First-principles data

Crystal & Space group & Case & Functional & Remark & PAW-sphere p spin population of the atom [electrons] \\
\hline
rutile TiO$_{2}$ & - & vanadium atom occupying a titanium lattice site, charge 0, spin 1/2, about C2v symmetry, nucleus: O with 1 V at 1.73 Å and 2 Ti at 2.11 to 2.12 Å, 1.73 Å from the atom with the most spin & hybrid DFT (HSE06) & its structure isn't quite that of the measured centre & -0.054 \\
rutile GeO$_{2}$ & P4$_{2}$/mnm, No. 136 & Ru$_{\mathrm{Ge}}$, charge 0, spin 1, about D2h symmetry, nucleus: O with 2 Ge at 1.86 to 1.90 Å and 1 Ru at 1.95 Å, 1.95 Å from the atom with the most spin, mean of 4 alike & hybrid DFT (HSE06) & - & 0.057 \\
baddeleyite (ZrO$_{2}$) & - & Y$_{\mathrm{Zr}}$–Y$_{\mathrm{Zr}}$ complex, charge -1, spin 1/2, about C1 symmetry, nucleus: O with 2 Zr at 2.00 to 2.14 Å and 1 Y at 2.18 Å, 2.87 Å from the atom with the most spin & hybrid DFT (HSE06) & this charge is never the stable one & 0.030 \\
2H-AlN & - & Pt$_{\mathrm{Al}}$, charge 0, spin 3/2, about C3v symmetry, nucleus: N with 4 Al at 1.88 to 1.90 Å, 4.8 Å from the atom with the most spin, mean of 9 alike & hybrid DFT (HSE06) & - & 0.008 \\
HfZrO4 & Pc & Mg on Hf's site next to N on O's site, polar orthorhombic phase, Hf and Zr in alternate (001) planes, charge +2, spin 1/2, on the O site with 2 Hf and 1 Zr at a mean 2.11 Å, about C1 symmetry, nucleus: O with 2 Hf at 2.12 to 2.21 Å and 2 Zr at 2.13 to 2.29 Å, 2.56 Å from the atom with the most spin & hybrid DFT (HSE06) & - & 0.012 \\
tetragonal SrTiO$_{3}$ & - & Os$_{\mathrm{Ti}}$, charge +3, spin 1/2, about C1 symmetry, nucleus: O with 1 Os at 1.82 Å, 1 Ti at 2.22 Å and 2 Sr at 2.77 to 2.82 Å, 1.82 Å from the atom with the most spin & hybrid DFT (HSE06) & some of the distortion may be the host's own & -0.026 \\
β-Ga$_{2}$O$_{3}$ & C2/m, No. 12 & N$_{\mathrm{O}}$–Ga$_{\mathrm{i}}$ complex, charge +1, spin 1/2, on the O site with 3 Ga at a mean 1.87 Å, about Cs symmetry, nucleus: O with 4 Ga at 1.95 to 2.06 Å, 1.95 Å from the atom with the most spin, mean of 2 alike & hybrid DFT (HSE06) & this charge is never the stable one & 0.054 \\
wurtzite GaN & P63mc & Al on Ga's site next to B on Ga's site, charge +1, spin 1/2, about Cs symmetry, nucleus: N with 1 Al at 1.89 Å and 2 Ga at 1.94 Å, with the most spin & hybrid DFT (HSE06) & - & 0.520 \\
monoclinic HfO2 & P21/c & C on O's site next to Sc on Hf's site, charge 0, spin 1/2, on the O site with 3 Hf at a mean 2.08 Å, about C1 symmetry, nucleus: O with 3 Hf at 2.04 to 2.11 Å, 2.73 Å from the atom with the most spin & hybrid DFT (HSE06) & - & 0.029 \\
α-Al$_{2}$O$_{3}$ & - & C$_{\mathrm{O}}$–Cu$_{\mathrm{i}}$ complex, charge +1, spin 1, about C1 symmetry, nucleus: O with 4 Al at 1.85 to 2.15 Å and 1 Cu at 1.98 Å, 2.88 Å from the atom with the most spin & hybrid DFT (HSE06) & - & 0.059 \\
zincite (ZnO) & - & Li$_{\mathrm{Zn}}$–Na$_{\mathrm{Zn}}$ complex, charge -1, spin 1/2, about C1 symmetry, nucleus: O with 1 Li at 1.93 Å and 3 Zn at 1.93 to 1.95 Å, 2.92 Å from the atom with the most spin & hybrid DFT (HSE06) & - & 0.047 \\
beta-Si$_{3}$N$_{4}$ & P6$_{3}$/m, No. 176 & Ir$_{\mathrm{i}}$, charge +1, spin 1, about S6 symmetry, nucleus: N with 3 Si at 1.76 Å and 1 Ir at 2.46 Å, 2.46 Å from the atom with the most spin, mean of 6 alike & hybrid DFT (HSE06) & - & 0.043 \\
alpha-quartz SiO2 & P3221 & Ga on Si's site next to Ge on Si's site, charge 0, spin 1/2, about C1 symmetry, nucleus: O with 1 Ge at 1.81 Å and 1 Ga at 2.01 Å, with the most spin & hybrid DFT (HSE06) & HSE06, which gave the structure, may spread the hole too far & 0.707 \\
hafnon (HfSiO$_{4}$) & - & Ni$_{\mathrm{Hf}}$, charge -1, spin 3/2, about Cs symmetry, nucleus: O with 1 Si at 1.62 Å, 1 Ni at 1.99 Å and 1 Hf at 2.20 Å, 1.99 Å from the atom with the most spin & hybrid DFT (HSE06) & - & 0.067 \\
C-type Y$_{2}$O$_{3}$ & - & Ge$_{\mathrm{Y}}$, charge 0, spin 1/2, on the Y site with 6 O at a mean 2.28 Å, about C3 symmetry, nucleus: O with 3 Y at 2.17 to 2.23 Å, 2.62 Å from the atom with the most spin, mean of 3 alike & hybrid DFT (HSE06) & this charge is never the stable one & 0.042 \\
rocksalt MgO & - & Cr$_{\mathrm{Mg}}$, charge 0, spin 2, about D4h symmetry, nucleus: O with 5 Mg at 2.05 to 2.11 Å and 1 Cr at 2.17 Å, 2.17 Å from the atom with the most spin, mean of 4 alike & hybrid DFT (HSE06) & - & 0.022 \\
Si2N2O & Cmc21 & B on Si's site next to O on N's site, charge +1, spin 1/2, about C1 symmetry, nucleus: O with 2 Si at 1.61 to 1.66 Å, 2.73 Å from the atom with the most spin & hybrid DFT (HSE06) & - & 0.018 \\
hexagonal La$_{2}$O$_{3}$ & P$\bar{3}$m1, No. 164 & Al$_{\mathrm{La}}$–N$_{\mathrm{O}}$ complex, charge +2, spin 1/2, on the O site with 4 La at a mean 2.39 Å, about C1 symmetry, nucleus: O with 5 La at 2.42 to 2.98 Å, 3.14 Å from the atom with the most spin & hybrid DFT (HSE06) & - & 0.019 \\
bixbyite In$_{2}$O$_{3}$ & Ia$\bar{3}$, No. 206 & N$_{\mathrm{O}}$–Zn$_{\mathrm{In}}$ complex, charge -1, spin 1/2, on the In site with 6 O at a mean 2.19 Å, about C1 symmetry, nucleus: O with 4 In at 2.17 to 2.20 Å, 2.8 Å from the atom with the most spin & hybrid DFT (HSE06) & - & 0.023 \\
BN & F-43m & Be on B's site next to Mg on B's site, charge -1, spin 1/2, about Cs symmetry, nucleus: N with 4 B at 1.54 to 1.57 Å, 2.31 Å from the atom with the most spin, mean of 2 alike & hybrid DFT (HSE06) & - & 0.046 \\
rutile SnO$_{2}$ & P4$_{2}$/mnm, No. 136 & In$_{\mathrm{Sn}}$–In$_{\mathrm{Sn}}$ complex, charge -1, spin 1/2, about Cs symmetry, nucleus: O with 1 Sn at 2.12 Å and 2 In at 2.21 to 2.25 Å, with the most spin & hybrid DFT (HSE06) & - & 0.719 \\